| Compound | Symmetry | Theory | Remark | Alloy formation enthalpy from the Cm parent compounds PbCd$_{2}$Zn$_{3}$Se$_{6}$ and PbHg$_{2}$Zn$_{3}$Se$_{6}$ [meV per atom] |
|---|---|---|---|---|
| PbCdHgZn$_{3}$Se$_{6}$ | Cm | PET-MAD-S 1.6 (machine-learned potential) | doubtful: the cell and its end members may not have kept one structure | 0.689 |